Compound & Space group & System & Functional & Result \\
\hline
WMo3Se3Te5 & P1, #1 & - & r²SCAN+rVV10 & lattice parameter a 3.451 Å; cell parameter along the b axis 5.978 Å; c-axis lattice parameter 14.24 Å \\
MgFeC2O6 & R-3 & Cr substituting for Fe, 1 in 4 & r²SCAN & lattice parameter a 4.663 Å; c-axis lattice parameter 15.12 Å; average bond length at the dopant site (6 nearest neighbors) 2.154 Å; relative variation of the volume per atom 0.482 % \\